Zr3Ni2Ga6 in Pmmn | r2SCAN | mean Bader charge (Zr) 1.37 e | mean Bader charge (Ni) -0.48 e | mean Bader charge (Ga) -0.53 e
CePmO2I2 in P4mm | r²SCAN+rVV10 | site moments without the 4f moments of Pm (Ce) 0.93 μB
Na<sub>2</sub>Y<sub>2</sub>NpS<sub>6</sub> in C2/m, No. 12 | r²SCAN+rVV10 shifted to the HSE06 gap | refractive index at long wavelengths 2.18 | electronic permittivity 4.75 | refractive index at 589 nm 2.27 | birefringence at long wavelengths 0.163 | birefringence at 589 nm 0.195 | Abbe number 17
NaY(PO<sub>4</sub>)F in C2/m, No. 12 | r2SCAN | shear modulus 50.9 GPa | Young's modulus 133 GPa | Poisson ratio 0.31 | density 3.90 g/cm³ | hydrostatic bulk modulus 114 GPa | universal anisotropy index 1.9